Ca2Ni12P7 (P-6) | r²SCAN | imaginary part of the interband dielectric function at 0.5 eV: 73 | imaginary part of the interband dielectric function at 0.75 eV: 47 | imaginary part of the interband dielectric function at 1 eV: 39 | imaginary part of the interband dielectric function at 1.25 eV: 28 | imaginary part of the interband dielectric function at 1.5 eV: 19 | imaginary part of the interband dielectric function at 2 eV: 16
CaAcZn2 (Fm-3m, cubic) | r²SCAN | imaginary part of the interband dielectric function at 0.5 eV: 40 | imaginary part of the interband dielectric function at 0.75 eV: 39 | imaginary part of the interband dielectric function at 1 eV: 31 | imaginary part of the interband dielectric function at 1.25 eV: 21 | imaginary part of the interband dielectric function at 1.5 eV: 21 | imaginary part of the interband dielectric function at 2 eV: 21
La4Ni4Bi3Sb5 (P-4m2) | r2SCAN+rVV10 | imaginary part of the interband dielectric function at 0.5 eV: 83 | imaginary part of the interband dielectric function at 0.75 eV: 41 | imaginary part of the interband dielectric function at 1 eV: 25 | imaginary part of the interband dielectric function at 1.25 eV: 13 | imaginary part of the interband dielectric function at 1.5 eV: 10 | imaginary part of the interband dielectric function at 2 eV: 13
NiRhPt (Cmcm, orthorhombic) | r²SCAN | imaginary part of the interband dielectric function at 0.5 eV: 141 | imaginary part of the interband dielectric function at 0.75 eV: 75 | imaginary part of the interband dielectric function at 1 eV: 53 | imaginary part of the interband dielectric function at 1.25 eV: 43 | imaginary part of the interband dielectric function at 1.5 eV: 34 | imaginary part of the interband dielectric function at 2 eV: 24
HfIr2 (C2/m, monoclinic) | r²SCAN | imaginary part of the interband dielectric function at 0.5 eV: 53 | imaginary part of the interband dielectric function at 0.75 eV: 43 | imaginary part of the interband dielectric function at 1 eV: 32 | imaginary part of the interband dielectric function at 1.25 eV: 28 | imaginary part of the interband dielectric function at 1.5 eV: 26 | imaginary part of the interband dielectric function at 2 eV: 22
Rh3Zn (C2/m, monoclinic) | r²SCAN | imaginary part of the interband dielectric function at 3 eV: 16 | imaginary part of the interband dielectric function at 5 eV: 5.5
LaMnSi (P4/nmm) | r²SCAN | imaginary part of the interband dielectric function at 0.5 eV: 26 | imaginary part of the interband dielectric function at 0.75 eV: 29 | imaginary part of the interband dielectric function at 1 eV: 30 | imaginary part of the interband dielectric function at 1.25 eV: 20 | imaginary part of the interband dielectric function at 1.5 eV: 18 | imaginary part of the interband dielectric function at 2 eV: 19
Y4Bi3As (Cmmm, orthorhombic) | r2SCAN+rVV10 | imaginary part of the interband dielectric function at 3 eV: 14 | imaginary part of the interband dielectric function at 5 eV: 9.9
Sc2MgNb (Cmmm, orthorhombic) | r²SCAN | imaginary part of the interband dielectric function at 3 eV: 11 | imaginary part of the interband dielectric function at 5 eV: 6.8
LaRuSn2 (Cmcm) | r²SCAN | imaginary part of the interband dielectric function at 0.5 eV: 48 | imaginary part of the interband dielectric function at 0.75 eV: 31 | imaginary part of the interband dielectric function at 1 eV: 25 | imaginary part of the interband dielectric function at 1.25 eV: 20 | imaginary part of the interband dielectric function at 1.5 eV: 16 | imaginary part of the interband dielectric function at 2 eV: 11
TlAuSnTe2 (P2/c, monoclinic) | r2SCAN+rVV10 | imaginary part of the interband dielectric function at 3 eV: 16 | imaginary part of the interband dielectric function at 5 eV: 6.8
TiFe4Au (F-43m, cubic) | r²SCAN | imaginary part of the interband dielectric function at 0.5 eV: 77 | imaginary part of the interband dielectric function at 0.75 eV: 74 | imaginary part of the interband dielectric function at 1 eV: 60 | imaginary part of the interband dielectric function at 1.25 eV: 36 | imaginary part of the interband dielectric function at 1.5 eV: 39 | imaginary part of the interband dielectric function at 2 eV: 23
TiTa2Ir9 (P4/mmm) | r²SCAN | imaginary part of the interband dielectric function at 3 eV: 38 | imaginary part of the interband dielectric function at 5 eV: 13
La2Cu3Zn (Fmmm, orthorhombic) | r²SCAN | imaginary part of the interband dielectric function at 3 eV: 8.5 | imaginary part of the interband dielectric function at 5 eV: 5.2
Ca3MgAg (P21/m, monoclinic) | r²SCAN | imaginary part of the interband dielectric function at 3 eV: 2.1 | imaginary part of the interband dielectric function at 5 eV: 3.1
Th2PbC (R-3m) | r²SCAN | imaginary part of the interband dielectric function at 0.5 eV: 26 | imaginary part of the interband dielectric function at 0.75 eV: 22 | imaginary part of the interband dielectric function at 1 eV: 25 | imaginary part of the interband dielectric function at 1.25 eV: 22 | imaginary part of the interband dielectric function at 1.5 eV: 21 | imaginary part of the interband dielectric function at 2 eV: 18
La2PdCu3Zn4 (P-4m2, tetragonal) | r²SCAN | imaginary part of the interband dielectric function at 3 eV: 8.0 | imaginary part of the interband dielectric function at 5 eV: 5.3
CaAu4ZnIn2 (R-3m) | r²SCAN | imaginary part of the interband dielectric function at 0.5 eV: 66 | imaginary part of the interband dielectric function at 0.75 eV: 50 | imaginary part of the interband dielectric function at 1 eV: 42 | imaginary part of the interband dielectric function at 1.25 eV: 26 | imaginary part of the interband dielectric function at 1.5 eV: 21 | imaginary part of the interband dielectric function at 2 eV: 23
BaAgZnGe2 (I-4m2, tetragonal) | r²SCAN | imaginary part of the interband dielectric function at 0.5 eV: 24 | imaginary part of the interband dielectric function at 0.75 eV: 16 | imaginary part of the interband dielectric function at 1 eV: 9.6 | imaginary part of the interband dielectric function at 1.25 eV: 16 | imaginary part of the interband dielectric function at 1.5 eV: 16 | imaginary part of the interband dielectric function at 2 eV: 15
PdTe2Se4 (Cmmm, orthorhombic) | r2SCAN+rVV10 | imaginary part of the interband dielectric function at 0.5 eV: 129 | imaginary part of the interband dielectric function at 0.75 eV: 126 | imaginary part of the interband dielectric function at 1 eV: 71 | imaginary part of the interband dielectric function at 1.25 eV: 35 | imaginary part of the interband dielectric function at 1.5 eV: 22 | imaginary part of the interband dielectric function at 2 eV: 13
Cu3Ag (Pmmm, orthorhombic) | r²SCAN | imaginary part of the interband dielectric function at 0.5 eV: 29 | imaginary part of the interband dielectric function at 0.75 eV: 8.3 | imaginary part of the interband dielectric function at 1 eV: 3.2 | imaginary part of the interband dielectric function at 1.25 eV: 1.6 | imaginary part of the interband dielectric function at 1.5 eV: 0.97 | imaginary part of the interband dielectric function at 2 eV: 5.8
Y3NiPt2Zn3 (P-62m) | r²SCAN | imaginary part of the interband dielectric function at 3 eV: 12 | imaginary part of the interband dielectric function at 5 eV: 6.2
CaAu2GaAl (I-4m2, tetragonal) | r²SCAN | imaginary part of the interband dielectric function at 3 eV: 7.2 | imaginary part of the interband dielectric function at 5 eV: 5.6
Sc2NiRhIn4 (Amm2, orthorhombic) | r²SCAN | imaginary part of the interband dielectric function at 3 eV: 13 | imaginary part of the interband dielectric function at 5 eV: 8.2